Crystal  Space group  Case  Functional  CO adsorption energy (RPA) [eV]
Ca-Ni compound CaNi₃  R-3m  (0001) surface plane, sites: 1  RPA, on RPBE's structures  -2.00